First-principles data

formula	space group	system	method	remark	result
clean (110) surface of tungsten	-	reaction MoO2(acac)2 → MoO(acac)2* + O* (MoO2(acac)2 = bis(acetylacetonato)dioxomolybdenum), 1.48 nm² cell	optB88-vdW//r2SCAN+rVV10	r2SCAN+rVV10 missed its lab check on barriers; a higher saddle may lie on the way; other bonds change too; the saddle may be that of another motion	saddle-point energy relative to the isolated reactants -5.46 eV; maximum activation energy from any minimum along the reaction path 0.06 eV
tetragonal AgPd5P	P4/mmm	r2SCAN structure	PBEsol + Boltzmann transport with a constant mean free path	not checked against measurements	orbital MR (B ⊥ I, Bλ = 100 T nm, three-axis average) 1.6 %; orbital MR (B ⊥ I, Bλ = 1000 T nm, three-axis average) 57 %; ordinary (orbital) longitudinal magnetoresistance averaged over three axes at a field–mean-free-path product of 100 T nm 0.52 %; ordinary (orbital) longitudinal magnetoresistance averaged over three axes at a field–mean-free-path product of 1000 T nm 11 %